Li2TiBr6 [P-31m] was studied in MACE-MPA-0+D3(BJ) (machine-learned potential), where its volume equals 25.1 Å³ per atom.

Within HSE06, Ag1 Si2 Ti1 [P4/nmm, no. 129] is found to have an electronic DOS in a window of about ±0.2 eV centered on the Fermi energy of 0.452 states/eV per atom.

Nb2Pt3S4Se6 [P3m1] was studied in HSE06+D3(BJ), where its theoretical band gap equals 0.00 eV.

Within LMBJ, Fe1 Li1 Mg1 O3 [Imm2, no. 44] (under uniaxial strain of +0.75% in the [001] direction) is found to have a largest on-site spin moment of 4.089 μB.

Ag2 Cu1 In1 S4 [C2, no. 5] was studied in vdW-DF-cx, where its electronic DOS in a window of about ±0.4 eV centered on the Fermi energy equals 0.633 states/eV per atom.

HfZrTiSe6 [Cm] was studied in r²SCAN+rVV10, where its cell length a equals 19.23 Å, its lattice parameter b equals 3.704 Å, its length of lattice vector c equals 6.153 Å, its D_calc equals 5.995 g/cc, its average nearest-neighbour interatomic distance equals 2.614 Å and its β (conventional cell) equals 90.06 degrees.

Within MACE-MPA-0 (machine-learned potential), Co2 Ge3 Ni5 Si1 [P3m1, no. 156] (applied [1-100]–[11-20] shear of +5.4%) is found to have an E_strained − E_unstrained of 5.213 meV per atom and a shear component of the stress tensor of 2.540 GPa.

Within SCAN+rVV10, Tl2O2ClBr [Pmm2] is found to have a mh* (harmonic average over directions) of 1.634 mₑ.

Within rev-vdW-DF2, Cu4 S1 Sb4 Se3 Te4 [Pm, no. 6] ((001) plane strained biaxially by -2%) (remark: doubtful) is found to have a mh* (harmonic average over directions) of 0.423 mₑ.

Within PET-OMat-S (machine-learned potential), Ni4 Zn3 [I4/mmm, no. 139] is found to have a lowest optical-branch frequency at the BZ center (negative for an imaginary mode) of 67.06 1/cm.

Nb1 O8 Ti2 V1 [P2/m, no. 10] was studied in PBEsol+DMFT, where its largest persistent d-electron local moment in the paramagnet equals 1.910 μB and its largest equal-time local magnetic moment of any d shell equals 2.151 μB.

Within PBEsol+DMFT, H6 Mg2 Ru1 [Fm-3m, no. 225] is found to have a largest persistent d-electron local moment in the paramagnet of 0.000 μB and a largest equal-time local magnetic moment of any d shell of 1.199 μB.

Co1 Ge3 Pd3 Zr2 [Amm2, no. 38] was studied in HSE06, where its volume equals 15.9 Å³ per atom.

Within HSE06, AgAuZnSiSe4 [I-4] is found to have a volume of 24.2 Å³ per atom.

AuNiF6 [P-3] was studied in PBEsol, where its magnetization M equals 0.13 Bohr magnetons per atom.

LiMnZrS4 [Imma] was studied in PBEsol+DMFT, where its largest persistent d-electron local moment in the paramagnet equals 4.047 μB and its largest equal-time local magnetic moment of any d shell equals 4.165 μB.

Within PET-OMat-S (machine-learned potential), B4 Ga1 Mn2 W1 [Pmmm, no. 47] is found to have a lowest optical-branch frequency at the BZ center (negative for an imaginary mode) of 93.53 1/cm.

Bi2 Cd1 Sr2 [Cmc21, no. 36] (same cell size and shape as Sr2MgBi2) was studied in HSE06, where its theoretical band gap equals 0.48 eV.

HfZrAg [I4mm] was studied in MACE-MPA-0 (machine-learned potential), where its volume equals 21.1 Å³ per atom.

Within PBEsol, PdAu3Ga6 [P3m1] (on the lattice of PdAu3Sn6) is found to have an electronic DOS in a window of about ±0.2 eV centered on the Fermi energy of 0.482 states/eV per atom.

Within HSE06, As2 Pd1 Y1 [P4/nmm, no. 129] is found to have a theoretical band gap of 0.00 eV.

carbon ditelluride [Cmce, no. 64] (under an applied pressure of 4 GPa) was studied in LDA, where its K0 equals 27 GPa.

Cu1 Ni5 Sb2 [I4/mmm, no. 139] was studied in rMS-RPBEl, where its theoretical band gap equals 0.00 eV.

TeSeO4 [Ima2] (-4.5% biaxial strain in the (100) plane) was studied in DD-r²SCANH, where its theoretical Eg^dir equals 4.548 eV.

Ga2 Na1 Y1 Zn2 [P-3m1, no. 164] was studied in PBEsol, where its E_form equals -0.34 eV atom⁻¹.

Pt2PdMn3 [P3m1] was studied in r²SCAN (remark: not the ground state), where its E_form equals -0.25 eV atom⁻¹.

Within PBEsol, Mo3Mn5 [P4/mmm] is found to have a theoretical band gap of 0.00 eV.

Within r²SCAN, PtSn4-type IrSn4 (under uniaxial strain of -1% in the [001] direction) is found to have a longest Ir bond length in the first coordination shell of 2.763 Å and a mean ε_trans of 0.266 %.

Within HSE06+D3, chlorine [I-43m, no. 217] is found to have a theoretical Eg^dir of 3.778 eV.

Within optPBE-vdW, Br8 C10 N2 [P21/c, no. 14] (under an applied pressure of 1 GPa) is found to have a theoretical Eg^dir of 2.214 eV.

Within r²SCAN+D3(BJ), Ca1 Lu1 Si2 [Amm2, no. 38] is found to have a volume of 21.1 Å³ per atom.

Ag2 Li1 Se4 Ta1 [I-4, no. 82] (under uniaxial strain of -1.5% in the [100] direction) was studied in HSE06, where its volume equals 26.3 Å³ per atom.